Calculated properties

formula, symmetry, system, method, remark, "formation energy above that of the most favorable Mo site, at the Co-rich extreme where the formation energy of a native defect falls to zero [eV]", "formation energy above that of the most favorable Mo site, at the Si-rich extreme where the formation energy of a native defect falls to zero [eV]", "defect formation energy relative to the lowest-energy Mo site, with chemical potentials halfway between their extremes [eV]"
CoSi, No. 198, Mo(Si), r2SCAN, not checked against measurements, 0.00, 1.94, 0.26